First-principles data

Crystal	Case	Theory	Remark	Result
amorphous In-Ga-Zn oxide (In:Ga:Zn = 2:2:1)	O atom (bonded to 2 In and 2 Zn; 3.75 Å from the defect) at interstitial H (charge +1; as a hydroxyl; nearest metals Ga at 2.3 Å, Ga at 2.3 Å, Zn at 2.4 Å, Zn at 2.5 Å and In at 2.6 Å)	r²SCAN	not checked against measurements; a learned potential made the glass; includes a lasting rearrangement of the glass; without the cell's charged background, about 0.2 eV higher per unit of positive charge; with the core hole its sign may differ	O 1s XPS binding energy shift (initial-state approximation) referenced to the mean of all O sites in the defect-free film -0.08 eV; initial-state O 1s core-level binding energy shift relative to the same atom in the defect-free structure 0.43 eV
GB self-diffusion in fcc-Cu along the Σ9(221)[1-10] STGB	-	GGA-PBEsol	the same calculation in r2SCAN missed its lab check	Em of the Cu vacancy along [1-10] 0.26 eV; Em of the Cu vacancy along [11-4] 0.26 eV; Cu self-interstitial migration energy along [1-10] 0.21 eV; Cu self-interstitial migration energy along [11-4] 0.38 eV
amorphous SiO2 surface with a coverage of 4.1 OH/nm²	etch step (*O)Si(OH)3 + H2O(g) → *OH + Si(OH)4(g) (H2O breaking the last Si-O back bond; once the site has reacted with 2 H2O), reacting Si initially has O nearest neighbors at 1.61, 1.61, 1.63 and 1.65 Å and loses its bond to the one at 1.63 Å, 1.45 nm² cell	HSE06-D3(BJ)//r2SCAN+rVV10 with a ωB97M-V cluster correction	not checked against measurements; one patch of a glass that a learned potential made; one site of one small amorphous model; the surface is metastable, as it has a lower form	reactant adsorption energy (negative if bound) -0.66 eV; ΔE (separated reactants → separated products) 0.97 eV; ΔE (separated reactants → adsorbed products) -0.44 eV
Si(OSiH3)F2–OSiH3 + H3O⁺(aq) (Si–O acid hydrolysis, SiO2 cluster model)	with 3 extra explicit water molecules and 1 M etchant, via an associative route	ωB97M-V/SMD//B3LYP-D4	this method missed its lab check; the change with temperature is unreliable; probably too high, as the hydronium must stay beside the bond	Gibbs free energy barrier at 80 °C (largest rise from the reactants or any preceding minimum) 91.6 kJ mol⁻¹; log10 of the reaction rate per bond in 1/s from the Eyring equation at 80 °C with 1 M etchant -0.7; Gibbs free energy barrier at 160 °C (largest rise from the reactants or any preceding minimum) 109.3 kJ mol⁻¹; log10 of the reaction rate per bond in 1/s from the Eyring equation at 160 °C with 1 M etchant -0.2
OH-terminated amorphous TiO2 (4.1 OH nm⁻²)	MoO2Cl2 adsorbed on a full inhibitor layer of bis(dimethylamino)dimethylsilane (bound by SiMe2(NMe2)2 + H* → SiC4H12N* + C2H7N; 2.0 per nm²), 1.46 nm² of surface per supercell	rev-vdW-DF2//r2SCAN+rVV10	not checked against measurements; one patch of a glass that a learned potential made	molecular adsorption energy (negative if bound) -0.89 eV
pseudomorphic Mo overlayer on Au(110)	-	RPBE	the same calculation in r2SCAN+rVV10 missed its lab check on wetting; includes a change of the substrate itself	ΔE per atom for adding monolayer 1 from unstrained bulk metal (< 0 for wetting) 2.27 eV; formation energy per atom of monolayer 2 relative to the unstrained bulk metal 0.01 eV; Δγ = (EML/sub − E_sub − N E_bulk)/A 2.92 J/m^2; energy released per atom on forming the first monolayer from free gas-phase atoms (positive if exothermic) 3.38 eV; energy cost per atom of placing the first monolayer in the second layer, with the substrate's top layer above it -0.92 eV
the gas-phase dissociative electron attachment e⁻ + GaH2(SMe) → GaH(SMe)⁻ + H	-	r2SCAN-D4//ωB97X-D3(BJ)	not checked against measurements	Eth (thermochemical, 0 K) 1.63 eV
aqueous cleavage of the B-O bond of [B(OH)2F-OSiH3]⁻ (a cluster model of borosilicate glass) by acid hydrolysis with H3O⁺	dissociative mechanism, 3 additional explicit waters, etchant concentration 1 mol/L	ωB97M-V/SMD//B3LYP-D4	this method missed its lab check	ΔE_elec of the reactant complex vs. separated reactants -76.8 kJ mol⁻¹; electronic energy of the first transition state relative to the separated reactants (B-O breaks) -41.7 kJ/mol; electronic energy of the intermediate relative to the separated reactants (with the bond broken and nothing in its place) -60.3 kJ/mol; electronic energy of the second transition state (formation of the B–O bond) with respect to the isolated reactants -43.4 kJ mol⁻¹; E_elec(PC) rel. to isolated reactants -62.2 kJ mol⁻¹
the aqueous cleavage of the Si-C bond of Si(OSiH3)3-CH3 (a cluster model of a low-k organosilicate) by OH⁻	3 further explicit waters, etchant at 1 mol/L, associative path	DLPNO-CCSD(T)/CBS//B3LYP-D4 plus ωB97M-V/SMD solvation	this method missed its lab check; B3LYP-D4 and ωB97M-V disagree, so the saddle may be misplaced	Gibbs free energy barrier at 25 °C (largest rise from the reactants or any preceding minimum) 139.7 kJ mol⁻¹; log10 of the reaction rate per bond in 1/s from the Eyring equation at 25 °C with 1 M etchant -11.7
amorphous In-Ga-Zn oxide (In:Ga:Zn = 1:3:6)	11 non-hydroxyl O atoms (those within 4 Å of the defect) at interstitial H (charge -1; as a hydroxyl; nearest metals Zn at 2.5 Å, Ga at 2.5 Å, In at 2.6 Å, Zn at 2.6 Å and Zn at 2.9 Å)	r²SCAN	not checked against measurements; a learned potential made the glass; metals trap two of the electrons, and in HSE06 such forms are almost never as stable as charge +1; includes a lasting rearrangement of the glass; without the cell's charged background, about 0.2 eV higher per unit of positive charge	mean initial-state O 1s core-level shift (CLS) in binding energy vs. the same atoms without the defect -0.15 eV
reaction Ni(dmap)* → Ni* + dmap* on Al/Ni-terminated NiAl(110)	dmap: 1-dimethylamino-2-propoxide	harmonic transition-state theory on rev-vdW-DF2	this method missed its lab check on barriers	base-10 logarithm of the forward reaction rate constant in s⁻¹ at 200 °C 4.9; base-10 logarithm of the forward reaction rate constant in s⁻¹ at 300 °C 6.4; base-10 logarithm of the forward reaction rate constant in s⁻¹ at 400 °C 7.4; log10 of the reverse rate constant in s⁻¹ at 300 °C, per site at unit coverages 10.7
β-Ga2O3	silicon incorporated on the gallium sublattice (SiGa), lowest-energy configuration for each charge state	r²SCAN	not checked against measurements	P_min (q = +1, EF at VBM), lowest principal value of the elastic dipole tensor Pij (P > 0 for expansion) -6.7 eV; middle principal elastic dipole moment at charge +1, Fermi level at VBM (sign convention: positive expands the crystal) -5.6 eV; highest elastic dipole principal value for the defect with charge +1, Fermi level at the top of the valence band (expansion positive) -4.0 eV
c-Si	interstitial fluorine (F_i), lowest-energy configuration for each charge state	r²SCAN	-	P_min (q = +1, EF at VBM), lowest principal value of the elastic dipole tensor Pij (P > 0 for expansion) 4.0 eV; middle principal elastic dipole moment at charge +1, Fermi level at VBM (sign convention: positive expands the crystal) 4.0 eV; highest elastic dipole principal value for the defect with charge +1, Fermi level at the top of the valence band (expansion positive) 16.6 eV
free-standing Hf0.5Zr0.5O2 slab (parent phase: monoclinic P21/c, orientation: (100), cation layers: 6)	alternating planes of hafnium and zirconium, uptake of 2 NH3 per 27 Å² cell on each face	r2SCAN+rVV10	not checked against measurements; the lowest empty level may be a vacuum state; sensitive to the arrangement of H; the k-mesh can miss a band edge	electron affinity χ (two-surface average) 0.45 eV; calculated bandgap energy (counting any surface states) 4.07 eV
C at the fcc Ir Σ9 (114)[1-10] symmetric tilt GB	one solute per 1.25 nm² of boundary area	GGA-PBEsol	the same calculation in r2SCAN missed its lab check	solute binding energy at the most stable site relative to an interstitial site in bulk Ir, negative if bound -1.65 eV
gas-phase dissociation RuMeF → RuF + CH3	-	ωB97M-V//ωB97X-D3(BJ)	not checked against measurements	bond strength (BDE, 0 K) 2.34 eV